Compound, Symmetry, Case, Functional, Remark, ¹⁷O isotropic hyperfine coupling constant [MHz], "Axial component of the ¹⁷O hyperfine tensor, (A∥ − A_iso)/2 [MHz]", Quadrupolar coupling constant χ of oxygen-17 [MHz], ∫(ρ↑ − ρ↓) dV over the atom's Voronoi cell [electrons]
α-quartz SiO2, P3221, "B on Si's site next to P on Si's site, charge -1, spin 1/2, about C1 symmetry, nucleus: O with 1 P at 1.61 Å and 1 Si at 1.62 Å, 1.61 Å from the atom with the most spin, the lower in isotropic coupling's size of 2 such", PBEsol on HSE06 geometries, this charge is never the stable one, -25.0, -3.35, -7.45, 0.023